MgZnGe₂P₄ (I4̄)
functional: DFT (PBEsol)
density: 3.577 g/cm3
nearest-neighbor distance averaged over all atoms: 2.356 Å
lattice parameter a: 5.569 Å
unit-cell edge length c: 10.74 Å
mean nearest-neighbour (NN) distance of germanium for a coordination number of 4: 2.334 Å

SrCuInSeS₂ (Cmc2₁)
functional: r2SCAN meta-GGA
density: 5.202 g/cm3
nearest-neighbor distance averaged over all atoms: 2.519 Å
lattice parameter a: 3.930 Å
lattice constant b: 12.86 Å
unit-cell edge length c: 10.34 Å
mean shortest distance from S to any other atom: 2.335 Å

ScMnPb intermetallic (P6̄2m)
functional: DFT (PBEsol)
density: 8.653 g/cm3
nearest-neighbor distance averaged over all atoms: 2.762 Å
lattice parameter a: 6.845 Å
unit-cell edge length c: 4.358 Å
mean nearest-neighbour (NN) distance of manganese for a coordination number of 12: 2.994 Å

Au₄Ag₄GaSn intermetallic (C2)
functional: DFT (PBEsol)
density: 13.51 g/cm3
nearest-neighbor distance averaged over all atoms: 2.793 Å
lattice constant b: 5.116 Å
mean nearest-neighbour (NN) distance of gallium for a coordination number of 12: 2.892 Å
mean nearest-neighbour (NN) distance of tin for a coordination number of 12: 2.926 Å